Calculations on F on the S site in Cd4BeS5 [No. 82] (Wyckoff site 8g, x = 0.08, y = 0.82, z = 0.79, growth conditions minimizing the defect's E_form) with r2SCAN with HSE06 band edges (remark: further charges may be stable) yield a formation energy with Fermi level in mid gap of 1.21 eV.
Calculations on P on Si's site in AgCuCdSiTe4 [I-4] (in the growth that favours it most) with r2SCAN+rVV10 with HSE06 band edges yield a formation energy with Fermi level in mid gap of 1.49 eV.
With r2SCAN with HSE06 band edges, we obtain for Mg on the Li site in α-Li2O (growth conditions giving the lowest defect formation energy) (remark: further charges may be stable) a formation energy with Fermi level in mid gap of 0.28 eV.
Calculations on Ag on Mg's site in AgMg2GaS4 [I-42m] (in the growth that favours it most) with r2SCAN with HSE06 band edges yield a formation energy with Fermi level in mid gap of 0.21 eV.